Computed values

Crystal & System & Method & Remark & Segregation energy relative to a substitutional site in bulk W (negative = favorable segregation) [eV] \\
\hline
Re at the Σ3 (111)[1-10] symmetric tilt grain boundary in bcc W & substituting for W 2.0 Å from the boundary plane, one solute atom per 0.70 nm² & r2SCAN & this method missed its lab check & -0.33 \\